Y4NiSb (space group P21/m) / r²SCAN / Sb quadrupolar coupling constant CQ (absolute value): 132 MHz / position of the highest-frequency peak in the antimony NQR spectrum: 39.6 MHz
LiZn(CO3)(OH) (space group Pmn21), H vacancy / r2SCAN with HSE06 band edges / (+/0) donor level above the valence band: 0.37 eV / (0/−) acceptor level above the valence band: 2.08 eV
orthorhombic ZrCoSi (space group Cmcm) / r²SCAN (remark: The state that began with all its spins parallel has lost its moments, and lies 4.2 meV per spin above this order in r2SCAN, which is far less than parallel spins do in the model. So its spins don't follow the model, and none of these values can be relied on) / average cobalt spin moment with its induced spin polarisation included: 0.37 μB
monoclinic RbHgFe2Cl8 (space group C2/m) / r2SCAN+U+rVV10 / main component Vzz of the EFG tensor at Hg: -8.36 ×10²¹ V/m² / Hg-site field-gradient asymmetry parameter: 0.62
tetragonal TiIr4Zn3 (space group I4/mmm) / r²SCAN / Ir quadrupolar coupling constant CQ (absolute value): 48.8 MHz / position of the highest-frequency peak in the iridium NQR spectrum: 24.7 MHz
La8Ir3 (space group R-3) / r²SCAN / main component Vzz of the EFG tensor at Ir: -20.7 ×10²¹ V/m² / Ir-site field-gradient asymmetry parameter: 0.38 / Ir quadrupolar coupling constant CQ (absolute value): 409 MHz / position of the highest-frequency peak in the iridium NQR spectrum: 209 MHz
tetragonal BaSrZnN2 (space group I4mm) / r2SCAN shifted to the HSE06 gap / optical absorption coefficient for vertical transitions at a wavelength of 589 nm: 6.6 per μm
amorphous CaZrSiB (atomic ratio Ca:Zr:Si:B = 54:7:15:24) / r²SCAN (remark: a learned potential made the glass; the density missed its lab check) / mean coordination by solid-angle shells: 10.820 / mean bond length by solid-angle shells: 3.238 Å
amorphous InGaZnO4, Cu-on-Ga substitution, site-mean value, Fermi energy at the valence band edge, chemical potentials from face-centered cubic copper and alpha-phase gallium / r²SCAN (remark: the same calculation in HSE06 failed its lab check; a learned potential made the glass) / E_form for charge state 0: 4.16 eV / E_form for charge state -1: 4.95 eV / E_form for charge state -2: 7.25 eV
orthorhombic CoPt5 (space group Cmmm) / r²SCAN / Co 3d orbital occupancy per atom: 7.5 / Co 3d-band center vs. EF (occupied states): -2.83 eV / Pt 5d orbital occupancy per atom: 9.0 / Pt 5d-band center vs. EF (occupied states): -3.53 eV
brannerite-type CdV2O6 (space group C2/m), Cd on V's site / HSE / (+/0) donor level above the valence band: 1.13 eV / (+/0) donor level below the conduction band: 2.56 eV
tetragonal CoNiPdPt (space group I-4m2) / r2SCAN with spin–orbit coupling / mL(Pd) with spins along the a direction: 0.015 μB
CaTaIr2 (space group P4/mmm) / r²SCAN / main component Vzz of the EFG tensor at Ir: -7.42 ×10²¹ V/m² / Ir-site field-gradient asymmetry parameter: 0.00
ilmenite-type MgSnO3 (space group R-3), Gd on Mg's site, in the growth that favours it most / r2SCAN with HSE06 band edges (remark: further charges may be stable) / formation energy for EF in the middle of the band gap: 0.09 eV
orthorhombic MgGaF5 (space group C222_1), Ga self-interstitial / HSE / (3+/+) transition level above the valence band: 5.48 eV / (3+/+) transition level below the conduction band: 2.86 eV
hexagonal Zr6IrP2 (space group P-62m) / r²SCAN / main component Vzz of the EFG tensor at Ir: 38.0 ×10²¹ V/m² / Ir-site field-gradient asymmetry parameter: 0.00 / Ir quadrupolar coupling constant CQ (absolute value): 751 MHz / position of the highest-frequency peak in the iridium NQR spectrum: 375 MHz
rhombohedral YAuS2 (space group R-3m) / r2SCAN+rVV10 / main component Vzz of the EFG tensor at Au: -48.5 ×10²¹ V/m² / Au-site field-gradient asymmetry parameter: 0.00 / Au quadrupolar coupling constant CQ (absolute value): 641 MHz / position of the highest-frequency peak in the gold NQR spectrum: 321 MHz
orthorhombic Sm3NiSi2 (space group Pnma) / r²SCAN / hull distance: 0.0 meV per atom
CsRbRe2O8 (space group R-3m) / r²SCAN / main component Vzz of the EFG tensor at Re: -0.087 ×10²¹ V/m² / Re-site field-gradient asymmetry parameter: 0.00 / Re quadrupolar coupling constant CQ (absolute value): 4.06 MHz / position of the highest-frequency peak in the rhenium NQR spectrum: 1.22 MHz
Y2AuZn (space group P4/mmm) / r²SCAN / main component Vzz of the EFG tensor at Au: 11.3 ×10²¹ V/m² / Au-site field-gradient asymmetry parameter: 0.00 / Au quadrupolar coupling constant CQ (absolute value): 149 MHz / position of the highest-frequency peak in the gold NQR spectrum: 74.6 MHz
monoclinic La8RuRhPt2 (space group P2/m) / r²SCAN / main component Vzz of the EFG tensor at Ru: 8.09 ×10²¹ V/m²
tetragonal VPd5Al (space group P4/mmm) / r2SCAN with spin–orbit coupling / V orbital magnetic moment (spin quantization axis along c): 0.011 μB / mL(V) with spins along the a direction: 0.012 μB
MgTi2O2(PO4)2 (space group P21/c), Ti on Mg's site / HSE (remark: further charges may be stable) / (+/0) donor level below the conduction band: 0.70 eV
hexagonal K5AuAs2 (space group P6_3/mmc), hole transport / r2SCAN with spin–orbit coupling (remark: The undoped crystal's own electrons and holes change the coefficient by 10 μV/K or more up to 10¹⁸ per cm³ at 600 K and up to 10¹⁹ at 900 K, and the second set's often at heavier doping and lower temperature too. Those values, of which some even have their sign reversed, hang on the gap, and on giving electrons and holes the same relaxation time. r2SCAN usually makes a gap too narrow. HSE06 gives these bands a gap of 1.00 eV) / maximum PF/τ at 300 K: 16 ×10¹⁰ W/(m K² s) / maximum PF/τ at 600 K: 16 ×10¹⁰ W/(m K² s) / maximum PF/τ at 900 K: 15 ×10¹⁰ W/(m K² s)
Ca5Al2Sb6 (space group Pbam), interstitial H / DD-RSH-CAM / (+/−) transition level above the valence band: 0.13 eV / (+/−) transition level below the conduction band: 0.49 eV
monoclinic Mg2NbN3 (space group C2/c), S-on-N substitution, reduced coordinates (0, 0.1, 0.25), position 4e / r2SCAN with HSE06 band edges (remark: further charges may be stable) / (+/0) donor level below the conduction band: 0.08 eV
La2MnIr3 (space group R-3m) / r²SCAN / main component Vzz of the EFG tensor at Ir: -26.1 ×10²¹ V/m² / Ir-site field-gradient asymmetry parameter: 0.95 / Ir quadrupolar coupling constant CQ (absolute value): 516 MHz / position of the highest-frequency peak in the iridium NQR spectrum: 294 MHz
orthorhombic V3Zn (space group Cmmm) / r²SCAN / C13: 40.4 GPa
monoclinic MnRu2 (space group C2/m) / r2SCAN with spin–orbit coupling / m_orb(Mn) for M ∥ [0.11 1 0.28]: 0.031 μB / m_orb(Mn) for M ∥ [0.14 1 −0.85]: 0.028 μB
tetragonal NiPt (space group P4/nmm) / r2SCAN with spin–orbit coupling / magnetocrystalline anisotropy constant: 3.18 MJ/m³ / E_MAE: 0.52 meV per magnetic atom / anisotropy field: 17 T / κ (magnetic hardness): 4.32 / BH_max limit: 43 kJ/m³
orthorhombic BaLaGaO4 (space group P2_12_12_1) / r²SCAN / polaron effective mass m*p (electron): 1.8 m_e
DyIrSi (space group Pnma) / r²SCAN / main component Vzz of the EFG tensor at Ir: -14.1 ×10²¹ V/m² / Ir-site field-gradient asymmetry parameter: 0.96 / Ir quadrupolar coupling constant CQ (absolute value): 279 MHz / position of the highest-frequency peak in the iridium NQR spectrum: 159 MHz